DFT results

[SevenNet-0+D3(BJ) (machine-learned potential)] Ba3O3S2Si [R3m] (remark: doubtful: the cell and its end members may not have kept one structure): alloy formation enthalpy from the P-43m parent compounds Ba3SiO5 and Ba3SiS5 = -7.994 meV per atom